Within r²SCAN, a neutral Sc vacancy in ScHfN2 (space group R-3m) (28-atom simulation cell) is found to have a density of states within about 0.4 eV of the Fermi level of 0.193 states/eV per atom.

BeCd4SSe4 (space group R3m) was studied in r2SCAN+D3(BJ) (remark: doubtful: it includes the strain energy of another functional's geometry), where its formation energy equals -0.72 eV/atom.

Within HISS, the (11-20) surface of CsGaBiH (space group P3m1) (13.6 Å film) is found to have an electron affinity of 2.35 eV.

Within GGA-PBEsol, Rb2CoSe2 (space group Ibam) (remark: not the ground state) is found to have a density of states within about 0.4 eV of the Fermi level of 0.656 states/eV per atom, a spin polarisation near the Fermi level of -76.70 % and a largest spin moment on one atom of 2.182 μB.

Within r²SCAN, Ti6TaCo5(001) surface (space group Immm) (12.6 Å slab) (remark: doubtful) is found to have a surface energy of 2.26 J/m2.

I substituting for Cl in CaYO2Cl (space group C2/m) (1 in 6) was studied in HSE, where its lattice constant a equals 12.14 Å, its lattice constant b equals 3.995 Å, its lattice constant c equals 8.090 Å, its mean distance from the doped site to its nearest neighbour equals 2.975 Å and its change in volume per atom equals 2.445 %.

Within GGA-PBEsol, RhPd4(10-11) surface (space group R-3m) (7.1 Å slab) is found to have a surface energy of 2.06 J/m2.

Within r²SCAN, Ge5Si4C (space group R3m) is found to have a formation energy of 0.27 eV/atom.

Within r²SCAN, W4SiSe7 (space group P-6m2) (close pair) (remark: doubtful: it includes the strain energy of another functional's geometry) is found to have an interaction energy of the pair (negative for attraction) of -0.810 eV.

A sheet of CdBr2 (space group R-3m) (4 layers) was studied in MVS (remark: doubtful), where its hole mass (harmonic mean over directions) equals 2.599 m_e.

Within r2SCAN+SOC, YScAs(100) surface (space group P4/nmm) (12.2 Å slab) is found to have a surface energy of 1.27 J/m2.

UWC2(001) surface (space group Pnma) (5.5 Å slab) was studied in r2SCAN+D3(BJ), where its surface energy equals 3.54 J/m2.

Within rMS-RPBEl, Fe2PdNi(100) surface (space group I4/mmm) (5.4 Å slab) (remark: doubtful: it includes the strain energy of another functional's geometry) is found to have a surface energy of 2.16 J/m2.

Ag2Al2S3Te (space group C2) was studied in r²SCAN, where its density equals 4.401 g/cm³, its mean distance to the nearest neighbour equals 2.380 Å, its lattice constant a equals 12.03 Å, its lattice constant b equals 5.789 Å, its lattice constant c equals 6.025 Å and its β of the conventional cell equals 117.4 °.

Within HSEsol+SOC, Zr3Pt3ZnAl2 (space group Amm2) is found to have a calculated band gap of 0.00 eV.

Within EAM (force field), the (11-20) surface of CoNi3Cu2 (space group P3m1) (7.4 Å film) is found to have a surface energy of 1.96 J/m2.